{"compound": "hexagonal CdS(11-20)/Na2Te(110) interface", "method": "r²SCAN+rVV10", "work per unit area to separate the interface into two free surfaces [J/m²]": 0.476, "shortest film–substrate distance [Å]": 2.65, "potential step due to the interface dipole [eV]": 1.08}
{"compound": "InTaO4(010)/hexagonal GaN(10-10) interface", "method": "r²SCAN+rVV10", "work per unit area to separate the interface into two free surfaces [J/m²]": 2.30, "shortest film–substrate distance [Å]": 1.91, "potential step due to the interface dipole [eV]": -0.785}
{"compound": "P-3m1 Nd2O3(0001) on P-3m1 CaMg2As2(0001)", "method": "r²SCAN+rVV10", "work per unit area to separate the interface into two free surfaces [J/m²]": 1.02, "shortest film–substrate distance [Å]": 2.02, "potential step due to the interface dipole [eV]": 0.210}
{"compound": "Ti(0001)/MgO(001) stack", "method": "r²SCAN+rVV10", "remark": "this method failed a lab check: a work of adhesion's change between two substrates", "reversible work per unit area to separate the interface into two free surfaces [J/m²]": 1.31, "work of adhesion (capped at twice the metal surface energy) [J/m²]": 1.31, "Young's contact angle [deg]": 117}